Computed values

[r2SCAN+rVV10] Mg-doped monoclinic HfO2 (P21/c) with Mg on 3.12% of cation sites and charge-compensating vacancies on 1.56% of O sites, ε_xx = ε_yy = -2% referred to the polar phase's (001) plane, this phase's own lowest-energy orientation, one SQS realization, Hf31MgO63: mean Bader charge on Mg atoms = 1.76 e, mean Bader charge on Hf atoms = 2.71 e, mean Bader charge on O atoms = -1.36 e